Simulation summary

Sr3Sb2O8 (R-3m), under biaxial strain of +2% in the (0001) plane, other dimensions fixed
functional: PBEsol
remark: doubtful
hole effective mass (harmonic mean over directions): 2.832 m₀

C18H14O2S2 (P-1), at 1 GPa
functional: rVV10
remark: without LO-TO splitting
highest-frequency Γ mode without LO–TO splitting: 3133 cm⁻¹

Ni3Ti-type Pt3Ti, under biaxial strain of +1.5% in the (10-10) plane, other dimensions fixed
functional: MEAM (force field)
strain energy per atom: 11.54 meV per atom
mean in-plane stress σ∥ (positive = tensile): 7.697 GPa

InZn2Nb (P4/mmm)
functional: PET-MAD-S 1.6 (machine-learned potential)
second-order elastic constant C44: 82.11 GPa
Voigt-Reuss-Hill Poisson ratio ν_VRH: 0.277
longitudinal wave speed cL in a polycrystal: 4.689 km s⁻¹
transverse wave speed cT in a polycrystalline solid: 2.605 km s⁻¹
ΘD (elastic): 337.8 K

C2Cl6Zn (P21/c), at 2 GPa
functional: rVV10
remark: doubtful
hole effective mass (harmonic mean over directions): 1.376 m₀

Cu4P3S4 (P-1), -0.8% (001) biaxial strain
functional: r2SCAN
volume: 18.1 Å3/atom

RhCo5MoTa (P4/mmm)
functional: LDA
N(E) within ~0.2 eV of EF: 0.972 states/eV per atom

Co4NbTa (P-3m1), P-3m1-ordered, unlike-pair fraction 38%
functional: HSE12s
N(E) within ~0.4 eV of EF: 0.426 states/eV per atom
spin polarisation near the Fermi level: 7.95 %
maximum site-projected spin moment: 2.330 μ_B